rev-vdW-DF2 run on PAsO4 (Pnma, no. 62), (001)-plane biaxial strain: -2.4% finished: hole conductivity effective mass (directional harmonic mean) = 2.333 mₑ
PBE run on SiZr2NbO8 (P-4m2) finished: formation energy from the elements = -2.65 eV per atom
PBE run on SbAsN2, nanosheet, ε_biax = +2.25% in plane finished: computed band gap Eg = 1.71 eV
PBEsol run on Mn3OF5 (P-1) (remark: not the ground state) finished: D(E) averaged from about 0.4 eV below to about 0.4 eV above EF = 0.184 states/eV per atom, spin polarisation near the Fermi level = 99.80 %, maximum local spin moment = 4.074 Bohr magnetons
vdW-DF-C09 run on bismuth vanadate (BiVO4) (P-4m2, no. 115), keeping the BiNbO4 lattice finished: D(E) averaged from about 0.2 eV below to about 0.2 eV above EF = 0.461 states/eV per atom, spin polarisation near the Fermi level = 40.46 %, maximum local spin moment = 0.354 Bohr magnetons
optB88-vdW run on purple gold (AuAl2), ε_[111] = +0.5%, uniaxial finished: D(E) averaged from about 0.2 eV below to about 0.2 eV above EF = 0.311 states/eV per atom, average Fermi velocity = 11.01 10⁵ m/s, energy relative to the unstrained structure = 0.211 meV per atom, uniaxial normal stress (compression negative) = 0.674 GPa
r2SCAN run on Na2La2Si3O10 (I4/mmm, no. 139), (001)-plane biaxial strain: -0.8% finished: mean atomic volume = 10.7 A^3/atom
PBE run on ScPb2BiO6 (Fm-3m), on the lattice of ScPb2SbO6 finished: mean nearest-neighbor separation = 2.210 Å, average distance from the Bi site to its 6 nearest neighbors = 2.058 Å